DFT results

r2SCAN run on Cu2HgO4 in I4_1/amd finished: d_NN(Cu–O) = 1.83 Å, d_NN(Hg–O) = 2.24 Å